DFT results

As measured, TiS2 (hexagonal, P-3m1) has a formation enthalpy of -407.1 kJ/mol (298 K). We ran HSE06 on cubic TiS2 (Fd-3m) and found that its energy of formation is -1.45 eV per atom.
We ran PET-OMat-S (machine-learned potential) on trigonal Al₄Nb₇TiC₄ (P3m1, no. 156) and found that its energy of formation is -0.56 eV per atom.
When tetragonal CuY₂Ca (P4/mmm, no. 123) is calculated with PET-OMAD-S (machine-learned potential), the energy of formation is -0.06 eV per atom.
We ran MS0 on CsCl-type LaAg (Pm-3m) (remark: doubtful: it includes the strain energy of another functional's geometry) and found that its energy of formation is -0.32 eV per atom.
When monoclinic In₃Sc₅C₄S₄ (Cm, no. 8) is calculated with PET-OMat-S (machine-learned potential), the energy of formation is -0.67 eV per atom.
When TiTaW2 (Imm2) is calculated with PBEsol, the energy of formation is -0.06 eV per atom.
We ran r2SCAN+SOC on Ca3HfTi2Ir3Ga3 (Imm2) and found that its energy of formation is -0.50 eV per atom.
When orthorhombic Ni₂PtRu₃ (Pmma, no. 51) is calculated with PBEsol, the energy of formation is 0.16 eV per atom.
We ran HSE06 on orthorhombic Pb₂AcNaSeS₃ (Imm2, no. 44) and found that its energy of formation is -1.25 eV per atom.
When Cr5Ge3C (P63/mcm) is calculated with PBEsol, the energy of formation is -0.09 eV per atom.
We ran PBEsol on orthorhombic ZnCu₂GeSe₃Te (Amm2, no. 38) and found that its energy of formation is -0.27 eV per atom.
When monoclinic AgNiSr₃ (C2/m, no. 12) is calculated with r2SCAN, the energy of formation is -0.09 eV per atom.
When monoclinic Zn₄Au₃PdSr₄ (Pm, no. 6) is calculated with PBEsol, the energy of formation is -0.55 eV per atom.
We ran SevenNet-l3i5 (machine-learned potential) on monoclinic ordered WSe₁.₅Te₀.₅ (Pm, no. 6) (remark: doubtful: it includes the strain energy of another functional's geometry) and found that its energy of formation is -0.38 eV per atom.
We ran PET-OMat-S (machine-learned potential) on monoclinic Co₈C₃N (C2/m, no. 12) and found that its energy of formation is 0.06 eV per atom.
When an ultrathin sheet of monoclinic Sn₂CdO₂Br₂ (C2/m, no. 12) (layer number N = 1) is calculated with r2SCAN+rVV10, the energy of formation is -1.26 eV per atom.